DFT results

r2SCAN meta-GGA predicts that TaNb2CN2 (110) (space group I4mm) (8.8-Å-thick slab) has a surface energy σ of 1.35 J/m^2.
GGA-PBEsol predicts that ordered Zr0.5Ti0.5O2 (100) (space group C2/m) (5.1-Å-thick slab) has a surface energy σ of 1.19 J/m^2.
GGA-PBE predicts that FeNiKAs2 (100) (space group I-4m2) (5.7-Å-thick slab) (remark: doubtful) has a surface energy σ of 0.94 J/m^2.
GGA-PBEsol predicts that the (100) surface of TiTa2Nb2N5 (space group C2/m) (3.5 Å film) has a surface energy σ of 1.93 J/m^2.
SevenNet-l3i5 (machine-learned potential) gives ordered Ta0.5Nb0.5N (100) (space group Imm2) (5.9-Å-thick slab) a surface energy σ of 2.79 J/m^2.
TPSS gives ordered GeS0.5Te0.5 (010) (space group Cm) (10.0-Å-thick slab) (remark: doubtful: it includes the strain energy of another functional's geometry) a surface energy σ of 0.25 J/m^2.
r2SCAN meta-GGA predicts that Ge2SbAuTe5 (11-20) (space group P3m1) (8.6-Å-thick slab) (remark: doubtful: it includes the strain energy of another functional's geometry) has a surface energy σ of 0.17 J/m^2.
GGA-PBE gives NiSi2 (111) (space group Fm-3m) (15.7-Å-thick slab) a surface energy σ of 1.01 J/m^2.
GGA-PBE predicts that the (100) surface of Ru3Co4 (space group C2/m) (8.2 Å film) (remark: doubtful: it includes the strain energy of another functional's geometry) has a surface energy σ of 2.69 J/m^2.
GGA-PBEsol predicts that ordered In0.5Ga0.5N (11-20) (space group P3m1) (5.0-Å-thick slab) has a surface energy σ of 1.52 J/m^2.
GGA-PBEsol predicts that LaSi2NbO8 (100) (space group I-4m2) (3.4-Å-thick slab) has a surface energy σ of 0.81 J/m^2.
GGA-PBE predicts that rock-salt YSb (001) (9.2-Å-thick slab) (remark: doubtful: it includes the strain energy of another functional's geometry) has a surface energy σ of 0.52 J/m^2.
GGA-PBEsol predicts that NbAs2 (100) (space group C2/m) (4.1-Å-thick slab) has a surface energy σ of 1.26 J/m^2.
GGA-PBE predicts that α-AlLiO2 (11-20) (4.2-Å-thick slab) has a surface energy σ of 2.16 J/m^2.
MACE-MPA-0 (machine-learned potential) predicts that TiZnO3 (010) (space group Pna2_1) (10.2-Å-thick slab) has a surface energy σ of 1.06 J/m^2.
MACE-MPA-0 (machine-learned potential) gives β-Si3N4 (0001) (5.8-Å-thick slab) a surface energy σ of 2.60 J/m^2. In experiments on Si3N4 (phase not stated), the mean surface energy is 1.8 J/m² (clean powder).